Simulation summary

gaseous NbO(OMe)2, name: dimethoxooxoniobium
functional: binary-encounter-Bethe (BEB) theory on G0W0 levels//ωB97X-D3(BJ)
remark: not checked against measurements
Maxwellian EII rate coefficient at kT_e = 2 eV: 5.3e-16 m³/s
Maxwellian EII rate coefficient at kT_e = 3 eV: 3.7e-15 m³/s
Maxwellian EII rate coefficient at kT_e = 5 eV: 2.2e-14 m³/s
Maxwellian EII rate coefficient at kT_e = 10 eV: 1.1e-13 m³/s

gaseous V(SH), name: (sulfanyl)vanadium
functional: binary-encounter-Bethe (BEB) theory on G0W0 levels//ωB97X-D3(BJ)
remark: not checked against measurements
Maxwellian EII rate coefficient at kT_e = 2 eV: 1e-15 m³/s
Maxwellian EII rate coefficient at kT_e = 3 eV: 5.5e-15 m³/s
Maxwellian EII rate coefficient at kT_e = 5 eV: 2.5e-14 m³/s
Maxwellian EII rate coefficient at kT_e = 10 eV: 9.5e-14 m³/s

gaseous HfCl(OH), name: chloro(hydroxo)hafnium
functional: binary-encounter-Bethe (BEB) theory on G0W0 levels//ωB97X-D3(BJ)
remark: not checked against measurements; the spin-orbit correction may lower a closed shell slightly too much
Maxwellian EII rate coefficient at kT_e = 2 eV: 1.1e-15 m³/s
Maxwellian EII rate coefficient at kT_e = 3 eV: 5.6e-15 m³/s
Maxwellian EII rate coefficient at kT_e = 5 eV: 2.5e-14 m³/s
Maxwellian EII rate coefficient at kT_e = 10 eV: 9.9e-14 m³/s

gaseous NCl2Br, name: bromodichloroamine
functional: binary-encounter-Bethe (BEB) theory on G0W0 levels//ωB97X-D3(BJ)
remark: not checked against measurements
Maxwellian EII rate coefficient at kT_e = 2 eV: 2.8e-16 m³/s
Maxwellian EII rate coefficient at kT_e = 3 eV: 2.5e-15 m³/s
Maxwellian EII rate coefficient at kT_e = 5 eV: 1.7e-14 m³/s
Maxwellian EII rate coefficient at kT_e = 10 eV: 9e-14 m³/s

gaseous Cd(OH), name: hydroxocadmium
functional: binary-encounter-Bethe (BEB) theory on G0W0 levels//ωB97X-D3(BJ)
remark: not checked against measurements
Maxwellian EII rate coefficient at kT_e = 2 eV: 3.4e-16 m³/s
Maxwellian EII rate coefficient at kT_e = 3 eV: 2.1e-15 m³/s
Maxwellian EII rate coefficient at kT_e = 5 eV: 1.1e-14 m³/s
Maxwellian EII rate coefficient at kT_e = 10 eV: 5.2e-14 m³/s

gaseous ZrCp(OH)3, name: (cyclopentadienyl)trihydroxozirconium
functional: binary-encounter-Bethe (BEB) theory on G0W0 levels//ωB97X-D3(BJ)
remark: not checked against measurements
Maxwellian EII rate coefficient at kT_e = 2 eV: 6.5e-16 m³/s
Maxwellian EII rate coefficient at kT_e = 3 eV: 5e-15 m³/s
Maxwellian EII rate coefficient at kT_e = 5 eV: 3.1e-14 m³/s
Maxwellian EII rate coefficient at kT_e = 10 eV: 1.6e-13 m³/s

gaseous Te(SiMe3)Cl, name: chloro(trimethylsilyl)tellurium
functional: binary-encounter-Bethe (BEB) theory on G0W0 levels//ωB97X-D3(BJ)
remark: not checked against measurements
Maxwellian EII rate coefficient at kT_e = 2 eV: 1.1e-15 m³/s
Maxwellian EII rate coefficient at kT_e = 3 eV: 7e-15 m³/s
Maxwellian EII rate coefficient at kT_e = 5 eV: 3.9e-14 m³/s
Maxwellian EII rate coefficient at kT_e = 10 eV: 1.8e-13 m³/s

gaseous V(OMe)4, name: tetramethoxovanadium
functional: binary-encounter-Bethe (BEB) theory on Hartree-Fock orbitals with an ωB97M-V threshold
remark: not checked against measurements
Maxwellian EII rate coefficient at kT_e = 2 eV: 2.9e-16 m³/s
Maxwellian EII rate coefficient at kT_e = 3 eV: 2.5e-15 m³/s
Maxwellian EII rate coefficient at kT_e = 5 eV: 1.8e-14 m³/s

gaseous AlCl(NMe2), name: chloro(dimethylamido)aluminium
functional: binary-encounter-Bethe (BEB) theory on G0W0 levels//ωB97X-D3(BJ)
remark: not checked against measurements
Maxwellian EII rate coefficient at kT_e = 2 eV: 5.9e-16 m³/s
Maxwellian EII rate coefficient at kT_e = 3 eV: 4.1e-15 m³/s
Maxwellian EII rate coefficient at kT_e = 5 eV: 2.4e-14 m³/s
Maxwellian EII rate coefficient at kT_e = 10 eV: 1.1e-13 m³/s

gaseous 2-C4F6, name: hexafluoro-2-butyne
functional: binary-encounter-Bethe (BEB) theory on G0W0 levels//ωB97X-D3(BJ)
remark: not checked against measurements
Maxwellian EII rate coefficient at kT_e = 2 eV: 4.6e-17 m³/s
Maxwellian EII rate coefficient at kT_e = 3 eV: 6.5e-16 m³/s
Maxwellian EII rate coefficient at kT_e = 5 eV: 6.8e-15 m³/s
Maxwellian EII rate coefficient at kT_e = 10 eV: 5.3e-14 m³/s

gaseous P(NHMe)3, name: tris(methylamino)phosphine
functional: binary-encounter-Bethe (BEB) theory on Hartree-Fock orbitals with an ωB97M-V threshold
remark: not checked against measurements
Maxwellian EII rate coefficient at kT_e = 2 eV: 7.2e-16 m³/s
Maxwellian EII rate coefficient at kT_e = 3 eV: 4.6e-15 m³/s
Maxwellian EII rate coefficient at kT_e = 5 eV: 2.6e-14 m³/s
Maxwellian EII rate coefficient at kT_e = 10 eV: 1.3e-13 m³/s

gaseous SeCl(OtBu), name: (tert-butoxo)chloroselenium
functional: binary-encounter-Bethe (BEB) theory on Hartree-Fock orbitals with an ωB97M-V threshold
remark: not checked against measurements
Maxwellian EII rate coefficient at kT_e = 2 eV: 4.6e-16 m³/s
Maxwellian EII rate coefficient at kT_e = 3 eV: 3.5e-15 m³/s
Maxwellian EII rate coefficient at kT_e = 5 eV: 2.3e-14 m³/s
Maxwellian EII rate coefficient at kT_e = 10 eV: 1.2e-13 m³/s